Simulation summary

Crystal & Space group & Case & Method & Remark & Result \\
\hline
intermetallic MgZrPtPd & F-43m, no. 216 & (110) facet, film thickness 9.2 Å & r²SCAN+D3(BJ)+SOC & doubtful: it includes the strain energy of another functional's geometry & surface energy σ 1.79 J/m² \\
vanadium iridium telluride (V2IrTe6) & C2/m, no. 12 & (110) facet, film thickness 7.7 Å & DFT-r2SCAN & - & mean nearest-neighbour distance 2.579 Å; slab thickness between the outermost nuclei 7.200 Å; shortest interatomic contact 2.543 Å \\
SrRhGe2Si & I4mm, no. 107 & neutral Si-on-Ge antisite (Si_{Ge}), 25-atom supercell, referenced to the pure elements & r²SCAN+D3(BJ) & doubtful: it includes the strain energy of another functional's geometry & formation enthalpy 0.00 eV \\
BaCu2O2 & I41/amd & As substituting for O, 1 in 12 & r²SCAN+D4 & - & ΔE_sub 3.92 eV \\
Cs2Y2S3Te & P3m1, no. 156 & (11-20) facet, film thickness 8.3 Å & r²SCAN+D3(BJ) & - & E_vac − E_VBM 4.01 eV \\
NaCl-type YSe & - & - & r²SCAN+D3(BJ)-ATM & - & density of states within about 0.4 eV of the Fermi energy 0.443 states/eV per atom \\
intermetallic RhPdBi4 & P4/mmm, no. 123 & (101) facet, film thickness 3.9 Å & DFT-HSE06 & - & calculated E_g 0.00 eV \\
Zr4NbCN4 & R-3m, no. 166 & - & HSE12 & - & density of states within about 0.4 eV of the Fermi energy 0.254 states/eV per atom \\
TaMo3S7Se & P3m1, no. 156 & - & HSE06+D3(BJ) & - & density of states within about 0.4 eV of the Fermi energy 0.162 states/eV per atom \\
intermetallic AuSn2 & C2/c, no. 15 & (001) facet, film thickness 4.3 Å & HISS & - & density of states within about 0.2 eV of the Fermi energy 0.357 states/eV per atom \\
hafnium nitride (Hf2N) & P-3m1, no. 164 & (10-10) facet, film thickness 8.3 Å & r²SCAN+SOC & - & work function 3.71 eV \\
chalcopyrite MgGeAs2 & - & - & DFT-HSE06 & - & formation energy -0.36 eV atom⁻¹ \\
CdI2 & P-3m1 & sheet, 2 layers & r²SCAN+D3(BJ) & - & cleavage energy 0.20 J/m² \\
WMoS2Te2 & R3m, no. 160 & Cr incorporated on the Mo sublattice (Cr_{Mo}), 1/4 substitution & r²SCAN+rVV10 & - & length of lattice vector a 3.359 Å; lattice parameter c 39.85 Å; avg. dopant–NN distance (6 neighbors) 2.515 Å; per-atom volume change ΔV/V_0 -0.468 % \\
zirconium vanadium carbide (Zr3V3C) & Fd-3m, no. 227 & N incorporated on the C sublattice (N_{C}), 1/4 substitution & DFT-HSE06 & - & ΔE_sub -2.37 eV \\
lanthanum tin germanide (La2SnGe2) & P4/mbm, no. 127 & neutral Sn-on-Ge antisite (Sn_{Ge}), 30-atom supercell, referenced to the pure elements & PET-MAD-S 1.6 (machine-learned potential) & - & formation enthalpy 0.33 eV \\
TiNb3CN3 & R3m, no. 160 & - & DFT-PBEsol & - & lowest Γ-point phonon frequency excluding acoustic modes (imaginary reported as negative) 118.6 cm-1 \\
TiV2 & P63/mmc & (10-10) surface, 13.0 Å film & DFT-HSE06 & - & work function 4.02 eV \\
intermetallic ZrPdIn2 & Cmcm, no. 63 & - & HISS & - & calculated E_g 0.00 eV \\
MoNCl3 & P-1 & - & DFT-HSE06 & - & calculated largest gap near E_F 2.699 eV; calculated energy gap between occupied and unoccupied states 2.699 eV \\
tungsten molybdenum silicide (WMo2Si6) & Fmmm, no. 69 & (001) facet, film thickness 6.8 Å & DFT-r2SCAN & - & surface energy σ 2.27 J/m² \\
Sn6Te3Se2 & C2/m & - & MS0 & doubtful: it includes the strain energy of another functional's geometry & formation energy -0.14 eV atom⁻¹ \\
SmSF & P4/nmm & (100) surface, 5.8 Å film & DFT-PBEsol & - & mean nearest-neighbour distance 2.486 Å; slab thickness between the outermost nuclei 5.882 Å; shortest interatomic contact 2.250 Å \\
tantalum vanadium carbide (TaV5C4) & - & thin (100)-oriented layer, roughly 12 angstroms thick, using the ordered phase's crystallographic axes & WC & - & work function 4.38 eV \\
Ca2Au2AsSb & P3m1, no. 156 & neutral Sb vacancy (V_{Sb}), 24-atom simulation cell & vdW-DF-cx & - & density of states within about 0.4 eV of the Fermi energy 0.129 states/eV per atom \\
beta-Sr2SiO4 & P2_1/c, no. 14 & - & DSH & - & calculated largest gap near E_F 8.093 eV; calculated energy gap between occupied and unoccupied states 8.093 eV \\
Mn4Co8Sn3Pb & Pm-3m & - & DFT-PBEsol & - & ΔE_mix vs. Fm-3m MnCo2Sn and Fm-3m MnCo2Pb 0.928 meV atom⁻¹ \\
GaAl5P2As4 & P3m1, no. 156 & neutral Al-on-P antisite (Al_{P}) (next to 4 Al), 48-atom simulation cell & DFT-r2SCAN & doubtful & calculated largest gap near E_F 0.536 eV \\
Ba2MgAg3Zn4 & P-4m2 & neutral Ag-on-Zn antisite (site 2 of 3), 30-atom cell, from the pure elements & DFT-r2SCAN & doubtful: the cells may differ in a second way, such as a distortion that only some of them made, so their differences needn't come from the stated change & formation enthalpy -0.04 eV \\
oxide argyrodite Li6PO5Br & - & neutral Br vacancy (V_{Br}), 52-atom supercell, referenced to the pure elements & DFT-PBEsol & - & formation enthalpy 4.32 eV \\
hafnium selenide (Hf3Se2) & I4/mmm, no. 139 & freestanding sheet, 2-layer slab & r²SCAN+D3(BJ) & - & mean nearest-neighbour distance 2.742 Å; thickness between the outermost atoms 14.14 Å; average interlayer spacing 8.403 Å \\
Be17Zr2 & R-3m & neutral Zr vacancy, 38-atom cell, Be-rich & DFT-HSE06 & doubtful: it includes the strain energy of another functional's geometry & formation enthalpy 2.81 eV \\